DFT results

At the HSE06 level, a complex of a Cl atom occupying an O lattice site and a F atom occupying an O lattice site in alpha-Al2O3 (R-3c) (charge state +1, total spin 1/2, approximate point group C1) (remark: this charge is never the stable one) shows a total spin population on the Al atoms of 0.53 electrons, a total spin population on the Cl atoms of 0.02 electrons, a total spin population on the F atoms of 0.15 electrons and a total spin population on the O atoms of 0.30 electrons.
According to PBEsol on HSE06 geometries, a complex of a Ge atom occupying an Al lattice site and a N vacancy defect in wurtzite AlN (spin-1/2 center with charge -1, near-Cs symmetry) (remark: this charge is never the stable one) has a total spin population on the Al atoms of 0.59 electrons, a total spin population on the Ge atoms of 0.10 electrons and a total spin population on the N atoms of 0.32 electrons.